DFT results

[DFT-PBEsol] HfIr2Pt [Cmmm, No. 65]: calculated band gap = 0.00 eV
[DFT (LDA)] calcium disulfide (CaS2) [I4/mcm, No. 140]: calculated band gap = 0.86 eV